First-principles data

formula & symmetry & theory & formation energy [eV/atom] \\
\hline
intermetallic Cs$_3$LiPb$_4$ & R3m & PBE & -0.2 \\
intermetallic BaMgGa$_3$ & I$\bar{4}$m2 & r²SCAN+rVV10 & -0.5 \\